{"compound": "amorphous InGaZnO4", "system": "O atom (of a hydroxyl; neighbours Ga at 1.96 Å (which has 5 O), Zn at 2.07 Å (5 O), In at 2.55 Å (5 O); H at 1.000 Å; 1.0 Å from the defect) at interstitial H (charge -1; as a hydroxyl; nearest metals Ga at 2.6 Å, Zn at 2.6 Å, Zn at 2.8 Å, In at 2.9 Å and In at 3.1 Å)", "method": "r²SCAN ΔSCF", "remark": "a learned potential made the glass; metals trap two of the electrons, and in HSE06 such forms are almost never as stable as charge +1; without the cell's charged background, about 0.2 eV higher per unit of positive charge", "O 1s XPS binding energy shift vs. the mean over O atoms in the defect-free film [eV]": 0.52}
{"compound": "α-cristobalite SiO2(101) with 4.9 single silanols per nm²", "system": "O atom (in a molecule with no bond to the surface; bonded to P; accepting 2 H bonds from O) of intact adsorbed BuPO3H2, coverage 0.61 per nm²", "method": "PBEsol ΔSCF on r²SCAN+rVV10 geometries", "remark": "not checked against measurements", "core-level O 1s binding-energy shift (relative to O bonded to P in gaseous BuPO3H2) [eV]": 0.15}